1. a-SiO₂ (4.1 F/nm²), C atom (bonded to 2 H, N and C; C-N 1.46 Å, C-C 1.52 Å; one of 7 alike) of intact adsorbed Hf(NEt2)4, adsorbed at an areal density of 0.69/nm²: HSE06 ΔSCF on r2SCAN+rVV10 geometries (remark: not checked against measurements; one small patch, and a learned potential made the glass; the surface is metastable, as it has a lower form) core-level C 1s binding-energy shift (relative to C bonded to 2 H, N and C in gaseous Hf(NEt2)4, a mean over 8 such atoms) 0.47 eV